DFT-PBEsol predicts that a Li-on-Cu substitution (Li_Cu) (5-fold site) in Sr2Cu3InSn4 [P-4m2, no. 115] (1 in every 12 substituted) has a ΔE_sub of -0.2 eV.

DFT-PBEsol gives a Ti-on-Ba substitution (Ti_Ba) (8-fold site) in tribarium silicate [I4/mcm, no. 140] (1 in every 12 substituted) a ΔE_sub of 2.6 eV.

r2SCAN+rVV10 gives a Co-on-Mn substitution (Co_Mn) in Cu2InMnSe4 [I-42m, no. 121] (1 in every 4 substituted) (remark: doubtful: it includes the strain energy of another functional's geometry) a ΔE_sub of 1.3 eV.

SevenNet-0+D3(BJ) (machine-learned potential) predicts that a Bi-on-As substitution (Bi_As) in InAsS3 [Pnma, no. 62] (1 in every 8 substituted) has a ΔE_sub of -0.9 eV.

r2SCAN+SOC predicts that Ge substituting for Al in Hf3Rh2Al3 [P-62m] (1 in 9) (remark: doubtful: it includes the strain energy of another functional's geometry) has a ΔE_sub of -0.1 eV.

MS0 gives Mo substituting for Cu in 3R beta-CuCNS [R3m] (1 in 8) (remark: doubtful: it includes the strain energy of another functional's geometry) a ΔE_sub of 3.3 eV.

optPBE-vdW gives a P-on-S substitution (P_S) in Pb3SSeTe [C2/m, no. 12] (1 in every 6 substituted) (remark: doubtful: it includes the strain energy of another functional's geometry) a ΔE_sub of 2.0 eV.

PET-OMat-S (machine-learned potential) gives Se substituting for Sb (site 3 of 5) in In2Ga4AsSb5 [P3m1] (1 in 15) a ΔE_sub of -0.8 eV.